Q: What does r²SCAN+rVV10 give for a Co dopant on an Al site (Co_Al) in MnAl (manganese aluminum) in Pm-3m (1 out of 16)?
A: The density of states within about 0.4 eV of the Fermi level is 0.508 states/eV per atom, the spin polarisation near the Fermi level is -34.04 %, the net spin moment of the cell is 54.57 μB and the largest spin moment on one atom is 3.473 μB.

Task: estimate the DFT (PBEsol) result for ordered Zr0.4Ti0.6C in R-3m.
Answer: density of states within about 0.4 eV of the Fermi level 0.168 states/eV per atom

Task: estimate the TM result for Ag substituting for In in ZnIn2 in Fm-3m (1 in 16) (remark: doubtful).
Answer: density of states within about 0.4 eV of the Fermi level 0.377 states/eV per atom

Q: What does DFT (r2SCAN) give for Mo4WNb2 in Fmm2?
A: The density of states within about 0.4 eV of the Fermi level is 0.546 states/eV per atom.

Q: What does r²SCAN+SOC give for In5Ag9 in P3m1 (remark: doubtful)?
A: The density of states within about 0.4 eV of the Fermi level is 0.303 states/eV per atom.

Q: What does r²SCAN-L give for Au2Sr2Ge3 in Cmcm?
A: The density of states within about 0.4 eV of the Fermi level is 0.331 states/eV per atom.

Task: estimate the r²SCAN+rVV10 result for BiAu3Sr4 in I4/mmm.
Answer: density of states within about 0.4 eV of the Fermi level 0.457 states/eV per atom

Task: estimate the hybrid DFT (HSE06) result for the neutral Ni vacancy (V_Ni) in GaNi2Ti2 in P4/mbm (supercell of 30 atoms).
Answer: density of states within about 0.4 eV of the Fermi level 0.437 states/eV per atom

Task: estimate the hybrid DFT (HSE06) result for Ir substituting for W (12-fold site) in W in Pm-3n (1 in 32).
Answer: density of states within about 0.4 eV of the Fermi level 0.374 states/eV per atom

Task: estimate the hybrid DFT (HSE06) result for the neutral La vacancy (V_La) (next to 3 Au, 2 Ir and 1 Pd) in Au4PdIr3La8 in R-3m (supercell of 32 atoms).
Answer: density of states within about 0.4 eV of the Fermi level 0.531 states/eV per atom

Q: What does WC give for a Mn dopant on a Rh site (Mn_Rh) in AuRhMg2 in Fm-3m (1 out of 8)?
A: The density of states within about 0.4 eV of the Fermi level is 0.431 states/eV per atom, the spin polarisation near the Fermi level is -5.82 %, the net spin moment of the cell is 4.026 μB and the largest spin moment on one atom is 3.857 μB.

Task: estimate the DFT (r2SCAN) result for a Si dopant on a Sn site (Si_Sn) in delta-SnAu (12.5% Si-doped).
Answer: density of states within about 0.4 eV of the Fermi level 0.347 states/eV per atom